r2SCAN predicts that a neutral Si vacancy (4-fold site) in Sr2Pt4NiSi3 (space group P-4m2) (30-atom cell, from the pure elements) has an E_form of 1.63 eV.
MACE-MPA-0 (machine-learned potential) gives neutral oxygen at an interstitial site (O_i) in SnGe4SiN8 (space group F-43m) (28-atom supercell, referenced to the pure elements) an E_form of 0.63 eV.
r²SCAN+rVV10 gives a neutral Bi vacancy in Sc2Cu2Bi (space group P4/mbm) (30-atom cell, from the pure elements) an E_form of 2.82 eV.
MACE-MPA-0 (machine-learned potential) predicts that a neutral carbon vacancy (V_C) in Y4C2Te (space group P2_1/m) (28-atom supercell, referenced to the pure elements) has an E_form of 1.06 eV.
OFR2 gives a neutral Zn-on-Hg antisite in HgZn3S3Se (space group R3m) (32-atom cell, from the pure elements) (remark: doubtful: it includes the strain energy of another functional's geometry) an E_form of -1.32 eV.
r2SCAN predicts that neutral oxygen at an interstitial site (O_i) in Ge3Si7C2 (space group P3m1) (36-atom supercell, referenced to the pure elements) (remark: doubtful: the cells may differ in a second way, such as a distortion that only some of them made, so their differences needn't come from the stated change) has an E_form of -3.19 eV.
PBEsol gives a neutral tin vacancy (V_Sn) in SnTi3N (space group Cmcm) (30-atom supercell, referenced to the pure elements) an E_form of 3.00 eV.
LDA predicts that a neutral selenium vacancy (V_Se) in Pb3S2Se (space group P4/mmm) (24-atom supercell, referenced to the pure elements) (remark: doubtful: it includes the strain energy of another functional's geometry) has an E_form of 2.01 eV.
rVV10 predicts that neutral antisite sulfur on the molybdenum sublattice (S_Mo) (site 1 of 3) in VMo3S5Se3 (space group P3m1) (36-atom supercell, referenced to the pure elements) has an E_form of 5.37 eV.
LAK predicts that a neutral Ba vacancy (next to 4 H) in Ba8Sb4OH2 (space group I4/mmm) (30-atom cell, from the pure elements) (remark: doubtful: it includes the strain energy of another functional's geometry) has an E_form of 3.35 eV.
r²SCAN+D3(BJ)+SOC predicts that neutral hydrogen at an interstitial site (H_i) in In4AsSb3 (space group Pmm2) (32-atom supercell, referenced to the pure elements) (remark: doubtful: it includes the strain energy of another functional's geometry) has an E_form of 1.47 eV.
HSE06 predicts that a neutral S vacancy (next to 6 Y) in MgY2S3 (space group P-3m1) (24-atom cell, from the pure elements) (remark: doubtful: it includes the strain energy of another functional's geometry) has an E_form of 4.67 eV.
r2SCAN gives a neutral hafnium vacancy (V_Hf) in NbTaHf2C4 (space group R-3m) (32-atom supercell, referenced to the pure elements) an E_form of 6.50 eV.
r²SCAN+D3(BJ) predicts that the neutral indium self-interstitial (In_i) in In4Se3S (space group Pm) (32-atom supercell, referenced to the pure elements) (remark: doubtful) has an E_form of 1.88 eV.
HSE06 gives a neutral strontium vacancy (V_Sr) in a sheet of CaSr2I6 (45-atom supercell, referenced to the pure elements) an E_form of 7.93 eV.
SevenNet-l3i5 (machine-learned potential) gives neutral hydrogen at an interstitial site (H_i) in wurtzite-stannite MnCu2GeS4 (32-atom supercell, referenced to the pure elements) an E_form of 1.01 eV.